Simulation summary

With r²SCAN on r²SCAN+rVV10 geometries, we obtain for an O atom (bonded to C, and to Ti of the surface) of intact adsorbed HCOOH on chlorinated rutile TiO2(110), with 2.6 terminal Cl and 2.6 bridging Cl per nm² (coverage 0.87 per nm²) a Bader effective charge of oxygen in the ground state of -1.24 e, a q_Bader(O) with the core hole (hole charge included) of -0.73 e and a Bader electrons gained by the adsorbate upon core-hole creation (overestimates the charge transfer) of 0.23. Calculations on a surface O atom (bonded to H and 2 Al, and to Co of the adsorbate; donating an H bond to O; 0.1 Å above the adsorbate-free surface's top heavy atom; one of 2 alike) beside the adsorbed product of the step O-H* + CoCp2 → O-Co(C5H5)* + CpH on hydroxylated α-Al₂O₃(0001) surface with 15.3 bridging OH groups per nm² (coverage 0.73 per nm²) with r²SCAN on r²SCAN+rVV10 geometries (remark: the program warned about the relaxation's electronic state; the product may have lower forms) yield a Bader effective charge of oxygen in the ground state of -1.46 e and a q_Bader(O) with the core hole (hole charge included) of -0.91 e. Calculations on an O atom (in C5CrO5; bonded to C, and to Hf of the surface; one of 2 alike) of the adsorbed product of the step Cr(CO)6 → Cr(CO)5* + CO on hydroxylated (1̄11) surface of monoclinic HfO₂ with 2.3 terminal and 2.3 bridging OH groups per nm² (coverage 0.76 per nm²) with r²SCAN on r²SCAN+rVV10 geometries (remark: the product may have lower forms) yield a Bader effective charge of oxygen in the ground state of -1.22 e. Calculations on a surface O atom (bonded to 3 Zr, and to Zn of the adsorbate; 0.6 Å below the adsorbate-free surface's top heavy atom) beside intact adsorbed ZnEt2 on clean monoclinic ZrO₂(1̄11) slab (coverage 0.75 per nm²) with r²SCAN on r²SCAN+rVV10 geometries yield a Bader effective charge of oxygen in the ground state of -1.35 e and a q_Bader(O) with the core hole (hole charge included) of -0.84 e.